Simulation summary

| Crystal | Symmetry | Method | Remark | Result | lab value |
|---|---|---|---|---|---|
| Bi2 Fe1 O6 Sc1 | R3 | PET-OMat-S (machine-learned potential) | - | G_VRH 48.19 GPa; Hill-averaged Young's modulus 125.1 GPa; C11 206.1 GPa; C12 105.0 GPa; C13 50.78 GPa; C33 141.1 GPa | - |
| bcc Ti | - | PET-OMat-S (machine-learned potential) | doubtful: the cell is unstable against strain in DFT | G_VRH 13.35 GPa; Hill-averaged Young's modulus 38.23 GPa; C11 97.62 GPa; C12 92.08 GPa; C44 32.41 GPa | shear modulus = 15.3 GPa (β (bcc), 1273 K, average computed from measured single-crystal constants); Ti (P63/mmc): Young's modulus = 106 GPa (tensile) |